- GeSi7 in P-43m, wavelength: 580, thickness: 600, diameter: 10, bias: 0.5, gap: HSE06, bands: semilocal, shift: 0.19: a photodiode's simulation (drift-diffusion from r2SCAN+rVV10 and HSE06, with an input set by hand) (remark: with an input set by hand) photodiode f_3dB 103.66 GHz, quantum efficiency η at λ = 580 nm 14 %, η × f_3dB 14.87 GHz, photocurrent density at saturation 16993.0 A/cm²
- silicon diselenide (SiSe2) in P21/c: a photodiode's simulation (drift-diffusion, with HSE06's gap and AMSET on r2SCAN's bands) photodiode f_3dB 2.65 GHz, η × f_3dB 2.63 GHz, photocurrent density at saturation 187.9 A/cm², quantum efficiency η at λ = 355 nm 99 %
- calcium metagermanate wollastonite, wavelength: 248, thickness: 2000, diameter: 50, bias: 3, gap: HSE06, bands: semilocal: a photodiode's simulation (drift-diffusion, with HSE06's gap and AMSET on r2SCAN's bands) (remark: for evenly absorbed light, since the calculation absorbs none) photodiode f_3dB 0.15 GHz, photocurrent density at saturation 26.2 A/cm²
- Ag2ZnSiO4 in Pc, wavelength: 450, thickness: 600, diameter: 10, bias: 0.5, gap: HSE06, bands: semilocal: a photodiode's simulation (drift-diffusion, with HSE06's gap and AMSET on r2SCAN's bands) photodiode f_3dB 0.81 GHz, quantum efficiency η at λ = 450 nm 85 %, η × f_3dB 0.6856 GHz, photocurrent density at saturation 261.6 A/cm²
- stannite-type Cu2ZnSiTe4: a photodiode's simulation (drift-diffusion, with HSE06's gap and carriers and r2SCAN's spectrum) photodiode f_3dB 18.42 GHz, η × f_3dB 18.05 GHz, photocurrent density at saturation 1930.1 A/cm², quantum efficiency η at λ = 980 nm 98 %
- AsPO5 in P212121: a photodiode's simulation (drift-diffusion, with HSE06's gap and AMSET on r2SCAN's bands) photodiode f_3dB 0.63 GHz, η × f_3dB 0.43 GHz, photocurrent density at saturation 169.6 A/cm², quantum efficiency η at λ = 248 nm 68 %
- Sr2HfO4 (strontium hafnium oxide) in P42/ncm: a photodiode's simulation (drift-diffusion, with HSE06's gap and AMSET on r2SCAN's bands) photodiode f_3dB 3.19 GHz, η × f_3dB 3.19 GHz, photocurrent density at saturation 465.9 A/cm², quantum efficiency η at λ = 193 nm 100 %
- PdTeI2 in P-1: a photodiode's simulation (drift-diffusion, with HSE06's gap and carriers and r2SCAN+rVV10's spectrum) photodiode f_3dB 7.98 GHz, η × f_3dB 7.98 GHz, photocurrent density at saturation 2754.6 A/cm²
- TlNbCl6 (thallium niobium chloride) in C2/c: a photodiode's simulation (drift-diffusion, with HSE06's gap and AMSET on r2SCAN's bands) photodiode f_3dB 0.09 GHz, η × f_3dB 0.09 GHz, photocurrent density at saturation 9.9 A/cm², quantum efficiency η at λ = 355 nm 100 %
- alpha-lanthanum sesquisulfide: a photodiode's simulation (drift-diffusion, with HSE06's gap and AMSET on r2SCAN's bands) photodiode f_3dB 0.98 GHz, η × f_3dB 0.03 GHz, photocurrent density at saturation 272.1 A/cm², quantum efficiency η at λ = 670 nm 3 %
- Ba3Hf2O7 in I4/mmm: a photodiode's simulation (drift-diffusion, with HSE06's gap and AMSET on r2SCAN's bands) photodiode f_3dB 2.28 GHz, η × f_3dB 2.28 GHz, photocurrent density at saturation 505.9 A/cm², quantum efficiency η at λ = 193 nm 100 %
- SrPdTeO6 in P312: a photodiode's simulation (drift-diffusion, with HSE06's gap and AMSET on r2SCAN's bands) (remark: for evenly absorbed light, since the calculation absorbs none) photodiode f_3dB 0.16 GHz, photocurrent density at saturation 35.6 A/cm²
- Na8SnO6 (sodium tin oxide) in P63cm: a photodiode's simulation (drift-diffusion, with HSE06's gap and AMSET on r2SCAN's bands) photodiode f_3dB 2.16 GHz, η × f_3dB 2.16 GHz, photocurrent density at saturation 71.0 A/cm², quantum efficiency η at λ = 193 nm 100 %
- La3BiS6 (lanthanum bismuth sulfide) in R-3: a photodiode's simulation (drift-diffusion, with HSE06's gap and AMSET on r2SCAN's bands) photodiode f_3dB 4.33 GHz, η × f_3dB 4.33 GHz, photocurrent density at saturation 1040.8 A/cm²
- scheelite-type silver pertechnetate: a photodiode's simulation (drift-diffusion, with HSE06's gap and AMSET on r2SCAN's bands) photodiode f_3dB 0.15 GHz, η × f_3dB 0.13 GHz, photocurrent density at saturation 29.2 A/cm², quantum efficiency η at λ = 355 nm 85 %
- Sn3WO6 (tin tungsten oxide) in C2/c: a photodiode's simulation (drift-diffusion, with HSE06's gap and AMSET on r2SCAN's bands) photodiode f_3dB 3.29 GHz, η × f_3dB 3.24 GHz, photocurrent density at saturation 2095.0 A/cm²
- Sr2P2S6 in P21/c: a photodiode's simulation (drift-diffusion, with HSE06's gap and AMSET on r2SCAN's bands) photodiode f_3dB 1.33 GHz, η × f_3dB 1.33 GHz, photocurrent density at saturation 127.7 A/cm², quantum efficiency η at λ = 213 nm 100 %
- Mg3Hg2Se5 (magnesium mercury selenide) in I-4m2: a photodiode's simulation (drift-diffusion, with HSE06's gap and carriers and r2SCAN+rVV10's spectrum) (remark: for evenly absorbed light, since the calculation absorbs none) photodiode f_3dB 3.64 GHz, photocurrent density at saturation 991.9 A/cm²
- Hg3ZrSe2Cl6 in P21/c: a photodiode's simulation (drift-diffusion, with HSE06's gap and AMSET on r2SCAN's bands) photodiode f_3dB 0.82 GHz, η × f_3dB 0.82 GHz, photocurrent density at saturation 109.9 A/cm², quantum efficiency η at λ = 266 nm 100 %
- NaGaSi2O6 in C2/c: a photodiode's simulation (drift-diffusion, with HSE06's gap and AMSET on r2SCAN's bands) (remark: for evenly absorbed light, since the calculation absorbs none) photodiode f_3dB 0.52 GHz, photocurrent density at saturation 118.6 A/cm²
- PbB4O7 in Pmn21: a photodiode's simulation (drift-diffusion, with HSE06's gap and AMSET on r2SCAN's bands) (remark: for evenly absorbed light, since the calculation absorbs none) photodiode f_3dB 2.89 GHz, photocurrent density at saturation 2780.8 A/cm²
- Ca2SnO4 in Pbam, wavelength: 203, thickness: 2000, diameter: 50, bias: 3, gap: HSE06, bands: semilocal, shift: 1.24: a photodiode's simulation (drift-diffusion from r2SCAN and HSE06, with an input set by hand) (remark: with an input set by hand) photodiode f_3dB 6.45 GHz, quantum efficiency η at λ = 203 nm 100 %, η × f_3dB 6.45 GHz, photocurrent density at saturation 716.2 A/cm²
- Zn2VN3 (zinc vanadium nitride) in Cmc21, wavelength: 405, thickness: 400, diameter: 20, bias: 0.8, gap: HSE06, bands: semilocal, electron mobility: 15: a photodiode's simulation (drift-diffusion from r2SCAN and HSE06, with an input set by hand) (remark: with an input set by hand) photodiode f_3dB 16.80 GHz, quantum efficiency η at λ = 405 nm 89 %, η × f_3dB 14.88 GHz, photocurrent density at saturation 5713.7 A/cm²
- Ba2GeTe2Se2 in P21/m: a photodiode's simulation (drift-diffusion, with HSE06's gap and AMSET on r2SCAN's bands) photodiode f_3dB 0.86 GHz, η × f_3dB 0.86 GHz, photocurrent density at saturation 44.6 A/cm², quantum efficiency η at λ = 355 nm 100 %